First-principles data

| Compound | Space group | Case | Theory | Remark | Result |
|---|---|---|---|---|---|
| Ir3PtAl4 | P4/mmm | (110) surface, 8.2 Å film | r2SCAN+SOC | - | density of states within about 0.2 eV of the Fermi level 0.476 states/eV per atom |
| In7N3P3As | Cm | silicon on the phosphorus site (SiP) (site 1 of 3), 1 in 6 | DFT-HSE06 | doubtful: it includes the strain energy of another functional's geometry | substitution energy 1.93 eV |
| Cs2PdTe2 | Pbam | - | r2SCAN+D3(BJ) | - | hole mass (harmonic mean over directions) 1.971 m_e |
| 1T-PdSe2 | P-3m1 | - | r2SCAN+rVV10 | - | lattice constant a 3.747 Å; lattice constant c 4.918 Å |